Computed values

Within r2SCAN, an O atom (bonded to 2 In and 2 Zn; 3.97 Å from the defect) at an O vacancy (charge 0; the missing O was bonded to 1 Ga and 2 Zn; nearest metals Ga at 1.6 Å, Zn at 1.7 Å, Zn at 2.1 Å, Zn at 2.9 Å and Ga at 3.0 Å) in InGaZnO₄ (amorphous, low density, 5.24 g/cm³) (remark: not checked against measurements; a learned potential made the glass; includes a lasting rearrangement of the glass; with the core hole its sign may differ) is found to have an O 1s binding energy shift in the initial-state approximation, relative to the O mean in the pristine film of -0.32 eV and an initial-state contribution to the O 1s binding energy shift, referenced to the same atom with no defect present of 0.13 eV.